Calculated properties

Calculations on arsenic incorporated on the silicon sublattice (site 1 of 4) in ZrTiPd₂Si₄ (space group Pm) (1 in 16) with DFT (PBEsol) yield a density of states N(E) averaged over approximately EF ± 0.4 eV of 0.370 states/eV per atom. With DFT (PBEsol), we obtain for SnPb₃Se₄ (space group Pm-3m) a mass density of 7.884 g/cm^3, a nearest-neighbor distance averaged over all atoms of 3.030 angstrom, a lattice parameter a of 6.059 angstrom, a mean Pb–neighbor distance (6 nearest neighbors) of 3.030 angstrom and a mean Sn–neighbor distance (6 nearest neighbors) of 3.030 angstrom.